DFT results

1. ordered BeHf0.5Zr0.5Te [Amm2]: r2SCAN+rVV10 total magnetic moment per atom 0.00 Bohr magnetons per atom
2. TlYTe$_2$ [R$\bar{3}$m, rhombohedral]: r2SCAN+rVV10 total magnetic moment per atom 0.00 Bohr magnetons per atom
3. Cs$_4$K$_3$NaW$_4$S$_{16}$ [P1, triclinic]: HSE06+D3 total magnetic moment per atom 0.00 Bohr magnetons per atom
4. ReAs$_2$ [P6$_3$/mmc, hexagonal]: DFT (r2SCAN) total magnetic moment per atom 0.00 Bohr magnetons per atom
5. K2V2Mo2SiO12 [P212121]: r2SCAN+rVV10 total magnetic moment per atom 0.00 Bohr magnetons per atom
6. SrYGaGeO$_6$ [Pc, monoclinic]: r2SCAN+rVV10 total magnetic moment per atom 0.00 Bohr magnetons per atom
7. NiSnO3 [Ibca]: hybrid DFT (HSE06) total magnetic moment per atom 0.00 Bohr magnetons per atom
8. BaSr5Fe2Ga2O12 [Amm2]: r2SCAN+U total magnetic moment per atom 0.00 Bohr magnetons per atom
9. Sc$_8$Al$_5$N$_4$ [P6$_3$/m, hexagonal]: DFT (r2SCAN) total magnetic moment per atom 0.00 Bohr magnetons per atom
10. Hf$_4$Ta$_3$Sn$_2$C$_6$ [P$\bar{3}$m1, trigonal]: DFT (r2SCAN) total magnetic moment per atom 0.00 Bohr magnetons per atom
11. Zr$_4$As$_2$O$_{13}$ [C2, monoclinic]: DFT (r2SCAN) total magnetic moment per atom 0.00 Bohr magnetons per atom
12. Lu$_4$Ta$_{12}$O$_{35}$S [P1, triclinic]: r2SCANh total magnetic moment per atom 0.00 Bohr magnetons per atom
13. GeSi17C18 [Pm]: HSE06+D3 total magnetic moment per atom 0.00 Bohr magnetons per atom
14. BiGaHfSnO$_8$ [Imm2, orthorhombic]: DFT (r2SCAN) total magnetic moment per atom 0.00 Bohr magnetons per atom
15. KAcMnWO$_6$ [R3, rhombohedral]: DFT (r2SCAN) total magnetic moment per atom 0.00 Bohr magnetons per atom
16. CuSeO$_4$ (copper selenate) [P$\bar{1}$, triclinic]: r2SCAN+U+rVV10 total magnetic moment per atom 0.00 Bohr magnetons per atom
17. PbSn$_2$GeTe$_4$ [R3m, rhombohedral]: r2SCAN+rVV10 total magnetic moment per atom 0.00 Bohr magnetons per atom
18. fergusonite yttrium niobate: DFT (PBEsol) total magnetic moment per atom 0.00 Bohr magnetons per atom
19. GeSi3 [I-42d]: r2SCAN+rVV10 total magnetic moment per atom 0.00 Bohr magnetons per atom
20. LiTa$_3$Os$_4$ [I4$_1$/amd, tetragonal]: DFT (r2SCAN) total magnetic moment per atom 0.00 Bohr magnetons per atom
21. Sr$_2$HgBi [P4/mmm, tetragonal]: r2SCAN+rVV10 total magnetic moment per atom 0.00 Bohr magnetons per atom
22. V$_5$O$_9$ [C2/c, monoclinic]: DFT (r2SCAN) total magnetic moment per atom 0.50 Bohr magnetons per atom
23. TlMg7RhSn15O40 [Pm]: DFT (r2SCAN) total magnetic moment per atom 0.00 Bohr magnetons per atom
24. Cs2Pt2In [Ibam]: r2SCAN+rVV10 total magnetic moment per atom 0.00 Bohr magnetons per atom